{"formula": "w-AlN:Y with Y at 16.7% of cation sites, located in every other (0001) cation plane", "case": "unstrained single-domain Al40Y8N48 supercell", "xc": "DFT-LDA", "remark": "not checked against measurements", "piezoelectric constant e33 [C/m²]": 1.75, "piezoelectric constant e31 [C/m²]": -0.64, "piezoelectric constant e15 [C/m²]": -0.44, "piezoelectric constant e31,f of a clamped film [C/m²]": -1.38}
{"formula": "substitutional hydrogen on an oxygen site, H_O, in amorphous indium gallium zinc oxide (In:Ga:Zn = 1:3:6)", "case": "sample size 24 (sites that can act as electron traps), Fermi level at EC", "xc": "HSE06 hybrid DFT", "remark": "a learned potential made the glass; not checked against measurements", "share of sites whose stable charge is +1 [%]": 100}